crystal, space group, case, method, isotropic ¹⁴N hyperfine coupling a [MHz], axial ¹⁴N hyperfine coupling b (A∥ = a + 2b) [MHz], quadrupole coupling eQVzz/h of ¹⁴N [MHz], net spin on the atom (in its Voronoi cell) [electrons]
AlN, -, "interstitial nitrogen adjacent to interstitial nitrogen, charge -1, spin 1/2, about C1 symmetry, nucleus: N with 4 Al at 1.82 to 1.95 Å, 2.39 Å from the atom with the most spin", DD-PBE0 on HSE06 geometries, 7.49, 2.97, -1.10, 0.054
GaN, -, "lithium replacing gallium adjacent to boron replacing gallium, charge -1, spin 1/2, about C1 symmetry, nucleus: N with 1 B at 1.61 Å and 2 Ga at 2.01 to 2.02 Å, with the most spin", PBEsol on HSE06 geometries, 20.1, 28.6, 2.31, 0.615
BN, "F-43m, No. 216", "nitrogen vacancy adjacent to silicon replacing boron, charge +1, spin 1/2, about Cs symmetry, nucleus: N with 4 B at 1.55 to 1.57 Å, 1.55 Å from the atom with the most spin, mean of 2 alike", DD-PBE0 on HSE06 geometries, 7.15, 1.40, 0.39, 0.021